Simulation summary

B2GP-PLYP-D3(BJ)//ωB97X-D3(BJ) gives gaseous Ti(OEt) (name: ethoxotitanium) (remark: the doublet is spin-contaminated, so the true gap may differ much; a ground state's spin is unsure) an electronic energy of the doublet relative to the quartet of 0.01 eV. r2SCAN+rVV10 gives Hf on Mo(100) in pseudomorphic registry an εxx = εyy relative to fcc (100) at equal atomic volume (positive = tension) of -0.2 %. B2GP-PLYP-D3(BJ)//ωB97X-D3(BJ) gives the gas-phase ion-pair formation e⁻ + Mo(acac)2 → Mo(acac)⁺ + acac⁻ + e⁻ (acac: acetylacetonato) (remark: not checked against measurements) a thermochemical threshold Eth(0 K) of 8.19 eV. BEEF-vdW on rescaled rev-vdW-DF2 geometries gives subsurface interstitial H under the ferromagnetic Co(0001) surface (2.1 H atoms/nm², most stable site 2.15 to 4.3 Å deep) (remark: the same calculation in rev-vdW-DF2 missed its lab check on pure metals) a dissolution energy of hydrogen (reference: 0.5 H2 gas, negative means exothermic) of 0.33 eV and a relative energy (on-surface hydrogen taken as zero) of 0.67 eV. HSE06 (relaxed in HSE06) predicts that F_O in amorphous In-Ga-Zn-O (In:Ga:Zn = 1:4:1) (at an O site originally bonded to Ga at 1.87 Å, Ga at 2.10 Å, In at 2.18 Å, Fermi level at the conduction band minimum, against ½F2 and ½O2) (remark: a learned potential made the glass; not checked against measurements; one site in one model) has a defect formation energy E^f[X^q] for q = +1 of -1.37 eV and a defect formation energy E^f[X^q] for q = -1 of 0.41 eV. harmonic transition-state theory on optB88-vdW//rev-vdW-DF2 gives the reaction NbCp(CO)* → Nb(Cp)* + CO* on Si-terminated NbSi2(10-12) (remark: the same calculation in rev-vdW-DF2 missed its lab check on barriers; no saddle, as the path falls straight to the products) a log10 of the backward rate constant in site⁻¹ s⁻¹ at 300 °C and unit coverages of 8.1. B2GP-PLYP-D3(BJ)//ωB97X-D3(BJ) gives the appearance of O⁺ from gaseous WO2(NH2)2 under electron impact (co-products: WO(NH2)2 + 2 e⁻) (remark: not checked against measurements) a thermochemical threshold Eth(0 K) of 20.97 eV. RPBE//rev-vdW-DF2 gives CH3I on Ru/Si-terminated RuSi(110) (CsCl prototype) (remark: the same calculation in rev-vdW-DF2 missed its lab check) an adsorbate binding energy (negative = attractive) of -0.15 eV and a ΔEf (vs. CH4(g), HI(g), H2(g)) of 0.59 eV. HSE06 gives wz-Ga0.75Sc0.25N with a cation-site Y concentration of 8.33% (stress-free, one quasi-random Ga32Sc12Y4N48 cell, single domain) (remark: not checked against measurements) a stiffness tensor element c11 of 276 GPa, a stiffness tensor element c12 of 139 GPa, a stiffness tensor element c13 of 118 GPa, a stiffness tensor element c33 of 227 GPa and a stiffness tensor element c44 of 78 GPa. r2SCAN+rVV10 predicts that the etch step *Ti + *NH2 + HF(g) → *Ti-F + NH3(g) (HF turning NH2 into NH3; once the site has reacted with 2 HF) on clean TiN(100) surface (1.16 nm² cell) (remark: not checked against measurements; a barrierless path may exist; a higher saddle may lie on the way; its electronic state is in doubt; the saddle covers only a later part of the step) has an activation energy from the initial state of 0.45 eV, a transition state energy with respect to the separated reactants of -1.64 eV and an overall energy barrier, desorption included (largest energy rise from any state to any later state) of 1.47 eV. r2SCAN+rVV10 predicts that a free-standing (110) film of 7 cation layers cut from monoclinic (P21/c) HfO2 (bare) (remark: not checked against measurements) has an effective coordination number in cation layer 7, counted from the surface with the higher vacuum level of 5.3. r²SCAN predicts that a Zn atom (bonded to 4 O; 2.93 Å from the defect) at interstitial H (charge -1; as H on metal; nearest metals Zn at 1.7 Å, In at 1.8 Å, Zn at 2.9 Å, In at 3.2 Å and Ga at 3.3 Å) in low-density amorphous InGaZnO4 (4.75 g/cm³) (remark: such values missed their lab check; a learned potential made the glass; usually not the lowest form at this charge) has a ⁶⁷Zn NQCC (C_Q) of 32.9 MHz and an electric field gradient asymmetry parameter of 0.64. r²SCAN predicts that InAs (space group F-43m) doped with 6.6×10²⁰ cm⁻³ Si occupying 3.7% of the In sublattice (periodic array of neutral dopants, at the undoped r2SCAN+rVV10 lattice, no spin-orbit coupling) (remark: not checked against measurements) has a ΔEV on doping (host-core aligned) of -0.056 eV, a VBM spectral weight of 96 %, a projection of the VBM state onto Si of 0.2 %, a conduction-band shift ΔEc relative to the undoped crystal, aligned at the host cores of -0.165 eV, a conduction-band-edge spectral weight after doping of 92 % and a projection of the CBM state onto Si of 3.5 %. r2SCAN+rVV10 gives the reaction Mo(PhEt)* + H2 → MoH(PhEt·H)* on amorphous Si3N4 with 4.3 NH2 and 4.3 NH per nm², carrying the product of Mo(PhEt)2 → Mo(PhEt)* + PhEt (1.16 nm² cell) (remark: not checked against measurements; its edge-sharing tetrahedra may be unusually reactive; one patch of a glass that a learned potential made; other bonds change too; the path runs on past a lower product; the precursor's own reaction is doubtful; the reference surface relaxed to a lower form; the slab has a lower form) a reaction energy from the separated reactants to the adsorbed products of 0.44 eV. PBEsol gives polar orthorhombic HfO2 (space group Pca2_1) with 3.12% of the cations replaced by Ba and 6.25% by Nb (stress-free, one quasi-random Hf29Nb2BaO64 cell) an orientationally averaged static dielectric constant, clamped cell of 24.6, a long-axis (a) static dielectric constant, strain-clamped of 22.0, an εb at fixed strain (static) of 27.7 and an εcc(0) at fixed strain, c being the polar axis of 24.1. RPBE on r2SCAN geometries gives tantalum-site ruthenium (Ru_Ta) in NTa (P-6m2, no. 187) (remark: not checked against measurements) a Ru impurity formation energy, referenced to bulk Ru and bulk Ta of 3.60 eV.